Cu2In2S3Se (C2), +1% uniaxial strain along [010] | PBE | elastic strain energy: 0.220 meV per atom | uniaxial stress σ (positive in tension): 0.412 GPa
ordered Ga0.75Al0.25N (P3m1), +0.5% biaxial strain in the (10-10) plane | PET-OMat-S (machine-learned potential) | elastic strain energy: 0.684 meV per atom | average of the two in-plane principal stresses (tension taken as positive): 1.892 GPa
Sc2InGaO6 (R3), -2.4% uniaxial strain along [11-20] | PBEsol | elastic strain energy: 4.449 meV per atom | uniaxial stress σ (positive in tension): -4.906 GPa
alpha-elemental iron, -2.4% uniaxial strain along [001] | EAM (force field) | elastic strain energy: 2.665 meV per atom | uniaxial stress σ (positive in tension): -2.899 GPa
spinel CdAl2O4 (Fd-3m), +0.8% uniaxial strain along [001] | PBEsol | elastic strain energy: 0.213 meV per atom | uniaxial stress σ (positive in tension): 0.909 GPa
MgCdW2O8 (P2), +3.6% uniaxial strain along [001] | r2SCAN | elastic strain energy: 8.826 meV per atom | uniaxial stress σ (positive in tension): 6.858 GPa
Ba2ZrPbO6 (I4/m), -0.8% biaxial strain in the (001) plane | PBEsol | elastic strain energy: 1.695 meV per atom | average of the two in-plane principal stresses (tension taken as positive): -2.035 GPa
LaH2F (P6/mmm), +0.8% uniaxial strain along [11-20] | SevenNet-0 (machine-learned potential) | elastic strain energy: 0.336 meV per atom | uniaxial stress σ (positive in tension): 0.765 GPa
LiMg2Ag (Fm-3m), +0.75% uniaxial strain along [111] | MACE-MPA-0 (machine-learned potential) | elastic strain energy: 0.276 meV per atom | uniaxial stress σ (positive in tension): 0.629 GPa
CdI2 (cadmium diiodide), 2D slab, +2% biaxial strain in its plane | PBEsol | elastic strain energy: 4.218 meV per atom | mean normal membrane stress (tension positive): 0.673 N/m
GeSiO4 (I-4), +1.5% biaxial strain in the (001) plane | r2SCAN | elastic strain energy: 0.285 meV per atom | average of the two in-plane principal stresses (tension taken as positive): 0.598 GPa
Hf2GeSiO8 (I-4), +1.2% biaxial strain in the (110) plane | MACE-MPA-0 (machine-learned potential) | elastic strain energy: 3.300 meV per atom | average of the two in-plane principal stresses (tension taken as positive): 4.228 GPa
KInSe2 (I-42d), -2% biaxial strain in the (001) plane | PET-OMat-S (machine-learned potential) | elastic strain energy: 2.641 meV per atom | average of the two in-plane principal stresses (tension taken as positive): -0.555 GPa
La2ScAlO6 (R-3), +1% uniaxial strain along [1-100] | PBE | elastic strain energy: 0.177 meV per atom | uniaxial stress σ (positive in tension): 2.194 GPa
Mo (Im-3m), +1.6% biaxial strain in the (001) plane | MEAM (force field) | elastic strain energy: 12.51 meV per atom | average of the two in-plane principal stresses (tension taken as positive): 7.786 GPa
In4TeSe2S (Fmm2), -1% biaxial strain in the (001) plane | r2SCAN | elastic strain energy: 1.139 meV per atom | average of the two in-plane principal stresses (tension taken as positive): -0.605 GPa
wurtzite aluminium arsenide (P63mc), -2% biaxial strain in the (10-10) plane | SevenNet-l3i5+D3(BJ) (machine-learned potential) | elastic strain energy: 7.199 meV per atom | average of the two in-plane principal stresses (tension taken as positive): -2.558 GPa
Pb3WO5BrCl (Cmcm), -3% biaxial strain in the (010) plane | r2SCAN (remark: doubtful) | elastic strain energy: 10.74 meV per atom
MgSiO3 (magnesium metasilicate) (C2/m), +1.5% biaxial strain in the (100) plane | LDA | elastic strain energy: 4.619 meV per atom | average of the two in-plane principal stresses (tension taken as positive): 5.255 GPa
Ca2H3PO6 (P-62m), +2.4% uniaxial strain along [0001] | r2SCAN | elastic strain energy: 1.920 meV per atom | uniaxial stress σ (positive in tension): 2.431 GPa
Mg2AsCl (P3m1), -1.2% biaxial strain in the (0001) plane | PBE | elastic strain energy: 2.521 meV per atom | average of the two in-plane principal stresses (tension taken as positive): -1.251 GPa
Na4MoWO8 (F-43m), -1.2% uniaxial strain along [110] | PBEsol | elastic strain energy: 0.532 meV per atom | uniaxial stress σ (positive in tension): -0.909 GPa
AgCu4NiSn2 (Amm2), +1% biaxial strain in the (100) plane | PBEsol (remark: doubtful) | elastic strain energy: 1.287 meV per atom
ordered PbTe0.25Se0.75 (Pm-3m), -3.6% uniaxial strain along [111] | r2SCAN | elastic strain energy: 6.053 meV per atom | uniaxial stress σ (positive in tension): -1.633 GPa